Task: estimate the r2SCAN result for F solute atom in the Σ7 (321)/[-111] symmetric tilt GB in face-centred cubic Cu (one solute per 0.96 nm² of boundary area) (remark: not checked against measurements).
Answer: solute segregation energy at the fracture surface, lowest-energy site of both surfaces, relative to a substitutional site in bulk Cu (negative means attraction to the surface) -2.75 eV